compound; space group; case; method; substitution energy [eV]
silver copper sulfide (AgCuS); #63; bromine on the sulfur site, site fraction 1/8; r2SCAN meta-GGA; 1.48